Computed values

r2SCAN+rVV10 predicts that monoclinic AgYSrTe3 (P21/m) has an average Bader volume of Ag of 21.3 Å3, an average Bader volume of Sr of 20.6 Å3, an average Bader volume of Y of 16.2 Å3 and an average Bader volume of Te of 43.4 Å3.

DFT (r2SCAN) gives tetragonal Co2SrSb2 (I4/mmm) a main component Vzz of the EFG tensor at Sr of -2.27 ×10²¹ V/m², an asymmetry parameter of the electric field gradient at Sr of 0.00, a Sr quadrupolar coupling magnitude of 16.7 MHz, a highest nuclear quadrupole resonance frequency of strontium of 2.79 MHz, a main component Vzz of the EFG tensor at Co of -3.97 ×10²¹ V/m² and an asymmetry parameter of the electric field gradient at Co of 0.00.

DFT (r2SCAN) gives orthorhombic GaMg (Cmcm) a spectral position of the reflectivity minimum of 740 nm and a R at the reflectance dip of 46 %.

DFT (r2SCAN) predicts that orthorhombic Ni4CoMn (Pmmm) (remark: metallic, and in good metals electrons carry most of the heat) has a Pugh ratio (K/G) of 2.09, a P-wave velocity VP of 5.97 km/s, a transverse sound velocity of 3.23 km/s, an average speed of sound of 3.60 km/s, a Debye temperature TD of 481 K and a theoretical minimum κL of 1.4 W/m-K.

DFT (r2SCAN) gives YbMn2As2 (P-3m1) a shear modulus G of 43.7 GPa, a modulus of elasticity of 106 GPa, a Poisson's ratio σ of 0.21, a mass per unit volume of 6.94 g/cm3, a bulk modulus under hydrostatic loading of 61.6 GPa and a universal anisotropy index A^U of 0.21.

DFT (r2SCAN) predicts that orthorhombic BiAg5Pd6 (Immm) has a ρλ along the worst axis of 19.7 ×10⁻¹⁶ Ω m².

DFT (r2SCAN) gives Os-189 Mossbauer data on monoclinic AgOsTh2 (P21/m) an isomer shift δ at the Os site referred to the iridium-189 source of -2.31 mm/s.

DFT (r2SCAN) gives Ba3Pd2In4 (C2/m) a cell volume per atom of 30.8 Å³ per atom.

DFT (r2SCAN) gives tetragonal PdIrRh4 (P4/mmm) an average Bader volume of Rh of 13.7 Å3, an average Bader volume of Ir of 14.8 Å3 and an average Bader volume of Pd of 14.3 Å3.

r2SCAN+rVV10 gives triclinic NbPCl10 (P-1) a calculated band gap of 2.54 eV.

r2SCAN+rVV10 gives hexagonal CuBaSb (P-6m2) a calculated E_gap with SO coupling of 0.00 eV.

DFT (r2SCAN) predicts that orthorhombic PtPdSc (Cmcm) has a N(EF) including spin-orbit coupling of 0.39 per eV per atom.